{"formula": "HfLi2O4V", "sg": "I-4m2, no. 119", "xc": "r2SCAN+U", "theoretical density [g/cc]": 6.61, "formation energy with respect to competing phases [meV/atom]": 15}
{"formula": "K2MgSn", "sg": "P6_3/m, no. 176", "xc": "r²SCAN", "theoretical density [g/cc]": 2.30, "formation energy with respect to competing phases [meV/atom]": 167, "cohesive energy [eV/atom]": 1.74, "total DOS at the Fermi energy [per eV per atom]": 0.54}